Calculated properties

With GFN1-xTB (tight binding), we obtain for Sb substituting for Ge in Ge (space group Ia-3) (3.12% Sb) a density of states within about 0.4 eV of the Fermi level of 0.259 states/eV per atom. With MACE-MPA-0 (machine-learned potential), we obtain for epsilon-Ag3Sn(001) (space group Pmmn, No. 59) (thickness t = 5.3 Å) a surface energy of 0.53 J/m².